DFT results

L10 iron palladium (P4/mmm), (110) facet, 11.5 Å film / PBE / magnetic moment per atom 1.68 Bohr magnetons per atom
L10 FeNi (P4/mmm) / r2SCAN / magnetic moment per atom 1.72 Bohr magnetons per atom; vs observed: Fe0.5Ni0.5 (alloy, Fm-3m): saturation moment per atom 1.56 μB (single crystal, 300 K, disordered, volume magnetization)
MnNi3, (111)-oriented film, about 8 Å thick, with Co for the outermost Ni / PBEsol / magnetic moment per atom 1.68 Bohr magnetons per atom
lanthanum monoselenide (LaSe), (001)-oriented film, about 9 Å thick, with Gd for the outermost La / PBE / magnetic moment per atom 2.28 Bohr magnetons per atom
NiAs-type chromium monotelluride (P6_3/mmc) / PBE / magnetic moment per atom 1.88 Bohr magnetons per atom; vs observed: saturation moment per atom 1.15 μB (NiAs type)
cobalt aluminide (CoAl) (R-3m) / PBEsol / magnetic moment per atom 0.31 Bohr magnetons per atom
rutile-type chromium dioxide, (001) facet, 4.4 Å film / WC / magnetic moment per atom 0.44 Bohr magnetons per atom
BeCaPb2Ti (P4/nmm), (100) facet, 6.7 Å film / r2SCAN / magnetic moment per atom 0.07 Bohr magnetons per atom
Ni3Pd (Pmmn), (100) facet, 8.3 Å film / PBEsol / magnetic moment per atom 0.59 Bohr magnetons per atom
Fe2NiPt3 (P2/m), (001) facet, 19.8 Å film / WC / magnetic moment per atom 1.31 Bohr magnetons per atom
Fe3Pd2Pt (P4/mmm), (110) facet, 5.8 Å film / PBE / magnetic moment per atom 1.77 Bohr magnetons per atom
BFeNi (Fmmm), (110) facet, 5.3 Å film / PBEsol / magnetic moment per atom 0.78 Bohr magnetons per atom
Co2NiAl (I4/mmm), (100) surface, 3.6 Å film / PBE / magnetic moment per atom 0.86 Bohr magnetons per atom
EuAg3Au2 (Cmmm) / r2SCAN / magnetic moment per atom 1.20 Bohr magnetons per atom
RhCo2 (Immm), (001) surface, 3.8 Å film / PBEsol / magnetic moment per atom 1.52 Bohr magnetons per atom
ordered TiCl1.5I1.5 (Pm) / PBE+D2 / magnetic moment per atom 0.02 Bohr magnetons per atom